First-principles data

Formula & Case & Method & Remark & Result \\
\hline
5-layer stack of MoS2 in AbA BcB CbC BaB AbA stacking & site letters run upward through the stack, cations lowercase and anions uppercase & rev-vdW-DF2 with spin-orbit coupling & not checked against measurements & conduction band minimum at 0.53 of the way along Γ–K relative to the top vacuum level -4.651 eV; CBM weight on layer 1 from the bottom 22 %; CBM weight on layer 2 from the bottom 36 %; CBM weight on layer 3 from the bottom 28 %; CBM weight on layer 4 from the bottom 11 %; CBM weight on layer 5 from the bottom 3 % \\
a 5-layer stack of BN in Ab Ca Ab Ca Ab stacking & sites lettered from the bottom, anions in capitals & r2SCAN+rVV10 & not checked against measurements & conduction band edge at M with respect to the vacuum level above the slab -1.056 eV; CBM weight on layer 1 from the bottom 6 %; CBM weight on layer 2 from the bottom 19 %; CBM weight on layer 3 from the bottom 48 %; CBM weight on layer 4 from the bottom 19 %; CBM weight on layer 5 from the bottom 6 % \\
multilayer WSe2 with 5 layers in AbA–BcB–AbA–BcB–AbA registry & site letters run upward through the stack, cations lowercase and anions uppercase & rev-vdW-DF2 with spin-orbit coupling & not checked against measurements & conduction band minimum at 0.56 of the way along Γ–K relative to the top vacuum level -4.093 eV; CBM weight on layer 1 from the bottom 10 %; CBM weight on layer 2 from the bottom 21 %; CBM weight on layer 3 from the bottom 37 %; CBM weight on layer 4 from the bottom 21 %; CBM weight on layer 5 from the bottom 10 % \\
a 5-layer stack of WS2 in AbA BaB CbC BaB AbA stacking & sites lettered from the bottom, anions in capitals & HSE06 on r2SCAN+rVV10 geometries & not checked against measurements & E_CBM(K) − E_vac (top side) -3.853 eV; CBM weight on layer 1 from the bottom 0.00 %; CBM weight on layer 2 from the bottom 0.00 %; CBM weight on layer 3 from the bottom 100 %; CBM weight on layer 4 from the bottom 0.00 %; CBM weight on layer 5 from the bottom 0.00 % \\